PBEsol gives HfTiO4 [No. 88] (remark: doubtful: the cell and its end members may not have kept one structure) an enthalpy of mixing ΔH_mix from the P42/nmc end members HfO2 and TiO2 of -57.57 meV per atom.